Simulation summary

[HSE06 on r²SCAN geometries] heavily beryllium-doped 3C-SiC (F-43m, doping concentration 1.5×10²¹ cm⁻³, 3.12% C-site substitution), neutral dopants in a periodic supercell, lattice constants fixed at the undoped r2SCAN values, -42m site symmetry, without SOC (remark: not checked against measurements; another form is close in energy, and other methods may prefer it; the valence band edge is ill-defined): calculated average energy of the lowest minority-spin dopant band in the gap above the VB edge = 0.88 eV, calculated bottom of the lowest minority-spin impurity band in the gap, above the valence band edge = 0.88 eV, calculated lowest minority-spin in-gap IB top above the VBM = 1.20 eV, filling of the lowest minority-spin dopant-induced band in the energy gap = 100 %, share on Be of the lowest minority-spin impurity band in the gap = 26 %, site-projected weight on the neighbors of Be (lowest in-gap impurity band, minority spin) = 29 %
[HSE06 on r²SCAN geometries] hexagonal SiC (4H, P6₃mc) with 1.3×10²¹ O atoms/cm³ occupying 2.78% of the Si positions, neutral dopants in a periodic cell, on a hexagonal site adjacent to 4 C, pure-host r2SCAN lattice, site symmetry m, spin-orbit coupling excluded (remark: not checked against measurements; another form is close in energy, and other methods may prefer it): calculated average energy of the lowest minority-spin dopant band in the gap above the VB edge = 2.20 eV, calculated bottom of the lowest minority-spin impurity band in the gap, above the valence band edge = 1.74 eV, calculated lowest minority-spin in-gap IB top above the VBM = 2.50 eV, filling of the lowest minority-spin dopant-induced band in the energy gap = 0.0 %, share on O of the lowest minority-spin impurity band in the gap = 10 %, site-projected weight on the neighbors of O (lowest in-gap impurity band, minority spin) = 47 %